Simulation summary

crystal, space group, system, method, remark, result
aqueous [Ga(C2H3N)(H2O)5]³⁺ ion, -, "octahedral, singlet, ligand bound by 1 N; ligand, in any protonation state: acetonitrile", ωB97M-V/SMD//B3LYP-D4 with no outer waters, -, Ga partial atomic charge (IAO) 1.40 e; intrinsic atomic orbital charge on the acetonitrile ligand 0.32 e; IAO group charge averaged over the water ligands 0.25 e; net atomic charge of the most positive H from IAO population analysis 0.459 e
B31 NiSi, -, -, r²SCAN+rVV10//rev-vdW-DF2, -, enthalpy of formation at 298 K (harmonic approximation) -0.486 eV per atom
cyclo-CH2CHCHCHCHCH adsorption structure on Ru(0001), -, -, RPBE//rev-vdW-DF2, the same calculation in rev-vdW-DF2 missed its lab check, formation energy w.r.t. CH4(g) + H2(g) 6.37 eV
"dried amorphous SiO2, with strained, exposed Si and 1.4 free OH per nm²", -, "reaction MoOCl4 → MoOCl2* + Cl* + Cl* (in which further bonds part too, opening one of the surface's Si-O bonds), 1.45 nm² cell, gas at 10 Pa", transition-state theory on ωB97M-V//r²SCAN+rVV10, r2SCAN+rVV10 missed its lab check on sticking probabilities; a lower path may exist; one patch of a glass that a learned potential made; the slab has a lower form; with estimated vibrations, "log10 k_fwd (k_fwd in s⁻¹, adsorbed reactant) at 250 °C 12.0"
SiHI3(ads) → SiI3(ads) + H(ads) on Si-terminated tetragonal WSi2(112), -, -, rev-vdW-DF2, further bonds break past the saddle, "d_TS(Si-H), breaking bond 1.62 angstrom; transition-state imaginary-mode wavenumber with immobile slab atoms, sign dropped 207 cm-1; q_ads(TS), net Bader charge -0.19 e; ZPE correction to E_a,fwd -0.10 eV"
chlorine at the coincidence-lattice interface between Ir(111) and the N-terminated (000-1) face of wurtzite-structure AlN, -, "areal solute density 1/0.77 nm⁻², commensurate 4:3 surface cells, θ = 30°, ε(AlN) = 1%, 1%", r2SCAN, "this method missed its lab check; an idealized interface, with no sites tried inside the AlN; includes a transfer of charge that parted faces wouldn't have", "solute-induced change in the work of separation per solute atom in the Rice-Wang model, solute on the AlN side after fracture (negative = embrittling) -2.87 eV; segregation-induced change in W_sep per unit area (solute staying on the AlN fracture surface) -0.60 J/m2"
reaction MoO2(acac)2* → MoO2(acac)* + acac* on Mo(111), -, acac: acetylacetonate, harmonic transition-state theory on rev-vdW-DF2, "this method missed its lab check on barriers; no saddle, as the path falls straight to the products", "log10 of the forward rate constant in s⁻¹ at 200 °C 10.8; log10 of the forward rate constant in s⁻¹ at 300 °C 11.2; log10 of the forward rate constant in s⁻¹ at 400 °C 11.4; log10(k_rev/s⁻¹) at 300 °C, per site at unit coverages -0.2; log10 γ at 300 °C, γ = reaction probability per gas-surface collision 0.0"
unsupported 8-cation-layer (101) slab cleaved from ferroelectric o-ZrO2 (Pca21), -, "polar axis ∥ c, biaxial strain ε = +3%, uncapped", one-shot HSE06 on r²SCAN+rVV10 orbitals and geometries, this method missed its lab check; it may have no barrier to the lower form; only metastable; the k-mesh can miss a band edge, E_vac − E_VBM(bulk) at the positive polar surface 6.60 eV; IE from the bulk valence band edge (P⁻ face) 7.48 eV
sapphire (Al2O3), -, "substitutional Hf on the Al site (HfAl), charge 0, spin 1/2, about C3 symmetry, nucleus: O with 3 Al at 1.83 to 1.96 Å and 1 Hf at 2.03 Å, 2.03 Å from the atom with the most spin, mean of 3 alike", HSE06, -, isotropic hyperfine interaction with the oxygen-17 nucleus 1.55 MHz; anisotropic ¹⁷O hyperfine coupling constant b (A∥ = a + 2b) -3.32 MHz; eQV_zz/h at the ¹⁷O nucleus 2.57 MHz; EFG asymmetry parameter η 0.89; Voronoi spin population of the atom 0.044 electrons; atomic p spin population ρ_p (PAW sphere) 0.006 electrons
"amorphous mixed oxide of indium, gallium and zinc in the atomic proportions 2:1:1", -, "O atom (neighbours Zn at 1.90 Å (which has 3 O), In at 2.10 Å (4 O), Ga at 2.16 Å (4 O), In at 2.37 Å (6 O); 2.61 Å from the defect) at an O vacancy (charge +1; the missing O was bonded to 1 In, 1 Ga and 1 Zn; nearest metals Ga at 1.8 Å, In at 2.3 Å, Zn at 2.6 Å, Ga at 3.4 Å and Zn at 3.5 Å)", HSE06 on r²SCAN geometries, a learned potential made the glass; it may ionize in a larger cell; this form is never the stable one in HSE06, site-projected s spin magnetisation (PAW sphere) 0.015 electrons; p-electron spin moment of the atom within its PAW sphere 0.080 electrons
amorphous In-Zn oxide (In:Zn = 1:3), -, "O atom (bonded to 1 In and 3 Zn; 3.71 Å from the defect) at interstitial H (charge -1; as a hydroxyl; nearest metals Zn at 2.3 Å, Zn at 2.5 Å, Zn at 2.6 Å, In at 2.7 Å and Zn at 3.0 Å)", LAK on r²SCAN geometries, "such values missed their lab check; a learned potential made the glass; it may ionize in a larger cell; metals trap two of the electrons, and in HSE06 such forms are almost never as stable as charge +1", ¹⁷O quadrupolar coupling constant C_Q -1.70 MHz
indium gallium zinc oxide (InGaZnO4), #10, "Zn antisite on the Ga site next to a H interstitial defect (Zn_Ga–H_i), cation-ordered cell, M = 1 μB at charge +1, M = 0 μB at charge 0", HSE06, "such barriers missed their lab check, and real ones can be far lower", "classical thermal barrier for electron capture from the 1D configuration-coordinate model, starting charge state +1 0.63 eV"
Nd-doped wurtzite GaN with Nd on 4.17% of cation sites, -, "relaxed lattice parameters and positions (zero stress), one Ga46Nd2N48 SQS, no configurational averaging", r²SCAN+rVV10, -, average Born effective charge of Ga perpendicular to the c axis 2.65 e; average cc component of the Born effective charge tensor of Ga 2.78 e; average Born effective charge of Nd perpendicular to the c axis 3.45 e; average cc component of the Born effective charge tensor of Nd 3.67 e; average Born effective charge of N perpendicular to the c axis -2.68 e; average cc component of the Born effective charge tensor of N -2.82 e
"baddeleyite-type (P21/c) HfO2 with La substituting 6.25% of the cations, dopant-compensating vacancies on 1.56% of the O sites and additional uncompensated vacancies on 3.12% of the O sites", -, "relaxed lattice parameters and positions (zero stress), one Hf30La2O61 SQS, no configurational averaging", r²SCAN+rVV10, not checked against measurements, "Hill-averaged bulk modulus 169 GPa; Hill shear modulus, G_H 95 GPa"
gaseous RuBr(CO)3⁺, -, "singlet, cation of: bromotricarbonylruthenium", ωB97X-D3(BJ), -, internuclear separation R(Ru–Br) 2.322 angstrom; shortest Ru–C bond length (central atom to ligand) 1.868 angstrom; center-to-ligand d_max(Ru–C) 1.975 angstrom; minimum bond angle θ(Br–Ru–C) 102 °; largest ∠Br–Ru–C 162 °; C-Ru-C bond angle (min.) 90 °
"hydroxylated m-HfO2 (001) surface, bridging OH density 7.6 nm⁻²", -, "etch step HF(g) → F (on 1 Hf) + H (on 1 O) (HF splitting its H-F bond, starting over Hf and O), 1.06 nm² surface cell", ωB97M-V//r²SCAN+rVV10, not checked against measurements, reaction energy referenced to the separated reactants -1.65 eV
aqueous Si-Si bond oxidation by H2O2 with added HCl in the SiH(SiH3)2-SiH3 cluster used to model silicon, -, "3 extra explicit H2O, preassociated etchant at 1 mol/L, concerted oxidation", PBE0-D3(BJ)/SMD//B3LYP-D4, this method missed its lab check; the change with temperature is unreliable, log10 of the per-bond transition state theory rate in s⁻¹ at 80 °C with 1 M preformed etchant complex -7.5
gaseous PbBr2⁻, -, "doublet, anion of: lead dibromide", ωB97X-D3(BJ), -, harmonic wavenumber of normal mode 1 of 3 in order of increasing frequency 51 cm-1; harmonic wavenumber of normal mode 2 of 3 in order of increasing frequency 169 cm-1; harmonic wavenumber of normal mode 3 of 3 in order of increasing frequency 182 cm-1
the aqueous cleavage of the Ge-Si bond of GeH(GeH3)2-SiH3 (a cluster model of SiGe) by HF, -, "3 further explicit waters, etchant at 1 mol/L, direct path with no adduct", r²SCAN-D4/SMD//B3LYP-D4, this method missed its lab check, "Gibbs energy change ΔG for forming the prereaction complex from the separated reactants at 25 °C 27.4 kJ/mol; Gibbs energy at 25 °C of the activated complex (forming Ge···F, breaking Ge···Si, transfer of H) minus that of the isolated reactants 189.0 kJ/mol; ΔG(separated reactants → product complex) at 25 °C 33.9 kJ/mol"
the gas-phase dissociative electron attachment e⁻ + Ir(acac)(C2H4) → Ir(C2H4) + acac⁻, -, acac: acetylacetonato, B2GP-PLYP-D3(BJ)//ωB97X-D3(BJ), not checked against measurements, thermodynamic threshold energy at 0 K 0.98 eV
gallium nitride (GaN), -, substitutional Li on the Ga site (LiGa), DD-RSH-CAM, this charge state isn't settled, nearest-neighbor Li-N distance (charge state 0) 1.91 angstrom; off-centre displacement of the Li atom at charge 0 0.16 angstrom; nearest-neighbor Li-N distance (charge state -1) 1.97 angstrom; off-centre displacement of the Li atom at charge -1 0.19 angstrom; nearest-neighbor Li-N distance (charge state -2) 2.00 angstrom; off-centre displacement of the Li atom at charge -2 0.01 angstrom
gaseous Ga(tBu)2⁻, -, "singlet, anion of: bis(tert-butyl)gallium", ωB97X-D3(BJ), -, energy of zero-point vibrations 6.511 eV
HfSiO4, #141, "substitutional F on the O site (FO), charge 0, spin 1/2, about Cs symmetry, nucleus: O with 1 Si at 1.65 Å and 2 Hf at 2.15 to 2.18 Å, 2.65 Å from the atom with the most spin", DD-PBE0 on HSE06 geometries, "this charge is never the stable one; the sign means little, as η is near 1", eQV_zz/h at the ¹⁷O nucleus -2.72 MHz
amorphous In-Ga-Zn oxide (In:Ga:Zn = 5:1:6), -, "In atom (bonded to 6 O; 3.93 Å from the defect) at an O vacancy holding two H (charge 0; as two H on metals; the missing O was bonded to 2 In and 1 Ga; nearest metals Ga at 1.8 Å, In at 2.1 Å, Zn at 3.0 Å, In at 3.2 Å and Zn at 3.4 Å)", r2SCAN, not checked against measurements; a learned potential made the glass; includes a lasting rearrangement of the glass; with the core hole its sign may differ, "ΔE_B(In 1s, initial state) with respect to the pristine-film In average -0.22 eV; In 1s BE shift (initial state only, same atom, defective minus pristine) 0.00 eV"